DFT results

ZnNa<sub>2</sub>GeS<sub>4</sub> (I-4) by r2SCAN -> DOS effective mass m<sub>d</sub>* of the conduction band 0.37 m_e, effective conduction band density of states (300 K) 5.6e+18 per cm³, splitting between the lowest and second-lowest conduction bands 1.12 eV, hole effective mass m<sub>p</sub>* 0.92 m_e, hole density-of-states effective mass 0.90 m_e, effective valence band density of states (300 K) 2.1e+19 per cm³
Rb2Ca2US6 (C2/m) by r2SCAN+rVV10 -> average QTAIM charge of Rb 0.82 e, average QTAIM charge of Ca 1.51 e, average QTAIM charge of U 2.21 e, average QTAIM charge of S -1.15 e
SrEuTcH6 (F-43m) by r2SCAN -> EFG tensor eigenvalue V<sub>zz</sub> for Sr 2.09 ×10²¹ V/m², electric field gradient asymmetry η at the strontium nucleus 0.00, Sr NQCC (absolute value) 15.4 MHz, highest zero-field quadrupole resonance frequency of the Sr nuclei 2.57 MHz, EFG tensor eigenvalue V<sub>zz</sub> for Eu 7.06 ×10²¹ V/m², electric field gradient asymmetry η at the europium nucleus 0.00
La2ScPt3Al4 (P-4m2) by r2SCAN -> real permittivity ε′ at 633 nm -5.2, optical dielectric constant (imaginary part, 633 nm) 16